{"compound": "KCu2Se2", "space_group": "I4/mmm", "system": "relaxed using the r2SCAN functional", "method": "r²SCAN + Boltzmann transport with a constant mean free path", "remark": "this method missed its lab check; so anisotropic that a polycrystal's value can lie far from the mean", "apparent carrier density from the size of the mean Hall coefficient at 295 K [×10²² cm⁻³]": 1.29, "Hall mobility at 295 K per nm of mean free path [cm²/(V s)]": 2.00}
{"compound": "TiSb2 (titanium diantimonide)", "space_group": "I4/mcm", "system": "relaxed using the r2SCAN functional", "method": "LAK + Boltzmann transport with a constant mean free path", "remark": "the same calculation in r2SCAN missed its lab check", "apparent carrier density from the size of the mean Hall coefficient at 295 K [×10²² cm⁻³]": 0.165, "Hall mobility at 295 K per nm of mean free path [cm²/(V s)]": 5.32}
{"compound": "TaCoB2", "space_group": "Pnma", "system": "DFT-r2SCAN optimised structure, b_0 < a_0 < c_0", "method": "r²SCAN + SOC + Boltzmann transport with a constant mean free path", "remark": "the same calculation in r2SCAN missed its lab check", "apparent carrier density from the size of the mean Hall coefficient at 295 K [×10²² cm⁻³]": 1.56, "Hall mobility at 295 K per nm of mean free path [cm²/(V s)]": 1.26}
{"compound": "LaNiSn", "space_group": "Pnma", "system": "r2SCAN-optimized geometry with lattice parameters b < c < a", "method": "r²SCAN + SOC + Boltzmann transport with a constant mean free path", "remark": "the same calculation in r2SCAN missed its lab check", "apparent carrier density from the size of the mean Hall coefficient at 295 K [×10²² cm⁻³]": 2.06, "Hall mobility at 295 K per nm of mean free path [cm²/(V s)]": 1.31}
{"compound": "LuPtIn", "space_group": "P-62m", "system": "r2SCAN structure", "method": "r²SCAN + Boltzmann transport with a constant mean free path", "remark": "this method missed its lab check; so anisotropic that a polycrystal's value can lie far from the mean", "apparent carrier density from the size of the mean Hall coefficient at 295 K [×10²² cm⁻³]": 1.60, "Hall mobility at 295 K per nm of mean free path [cm²/(V s)]": 2.62}
{"compound": "spinel CuRh2S4", "system": "relaxed using the r2SCAN functional", "method": "r²SCAN + SOC + Boltzmann transport with a constant mean free path", "remark": "the same calculation in r2SCAN missed its lab check; the mean Hall coefficient's sign depends on the scattering that is assumed", "apparent carrier density from the size of the mean Hall coefficient at 295 K [×10²² cm⁻³]": 36.3, "Hall mobility at 295 K per nm of mean free path [cm²/(V s)]": 0.0587}
{"compound": "Li4RhH4", "space_group": "I4/m", "system": "relaxed using the r2SCAN functional", "method": "HSE06 + Boltzmann transport with a constant mean free path", "remark": "the same calculation in r2SCAN missed its lab check", "apparent carrier density from the size of the mean Hall coefficient at 295 K [×10²² cm⁻³]": 1.69, "Hall mobility at 295 K per nm of mean free path [cm²/(V s)]": 1.74}
{"compound": "Y3Au2", "space_group": "P4/mbm", "system": "relaxed using the r2SCAN functional", "method": "LAK + Boltzmann transport with a constant mean free path", "remark": "the same calculation in r2SCAN missed its lab check", "apparent carrier density from the size of the mean Hall coefficient at 295 K [×10²² cm⁻³]": 2.83, "Hall mobility at 295 K per nm of mean free path [cm²/(V s)]": 0.908}
{"compound": "ScRuP", "space_group": "P-62m", "system": "relaxed using the r2SCAN functional", "method": "r²SCAN + SOC + Boltzmann transport with a constant mean free path", "remark": "the same calculation in r2SCAN missed its lab check; so anisotropic that a polycrystal's value can lie far from the mean", "apparent carrier density from the size of the mean Hall coefficient at 295 K [×10²² cm⁻³]": 0.395}
{"compound": "Cu3P (copper(I) phosphide)", "space_group": "P63cm", "system": "relaxed using the r2SCAN functional", "method": "LAK + Boltzmann transport with a constant mean free path", "remark": "the same calculation in r2SCAN missed its lab check", "apparent carrier density from the size of the mean Hall coefficient at 295 K [×10²² cm⁻³]": 0.104, "Hall mobility at 295 K per nm of mean free path [cm²/(V s)]": 8.14}
{"compound": "LuPtSn", "space_group": "P-62m", "system": "r2SCAN structure", "method": "HSE06 + Boltzmann transport with a constant mean free path", "remark": "the same calculation in r2SCAN missed its lab check; so anisotropic that a polycrystal's value can lie far from the mean", "apparent carrier density from the size of the mean Hall coefficient at 295 K [×10²² cm⁻³]": 0.504, "Hall mobility at 295 K per nm of mean free path [cm²/(V s)]": 4.63}
{"compound": "Ta5Ge3B", "space_group": "P63/mcm", "system": "r2SCAN structure", "method": "PBEsol + Boltzmann transport with a constant mean free path", "remark": "the same calculation in r2SCAN missed its lab check", "apparent carrier density from the size of the mean Hall coefficient at 295 K [×10²² cm⁻³]": 6.06, "Hall mobility at 295 K per nm of mean free path [cm²/(V s)]": 0.638}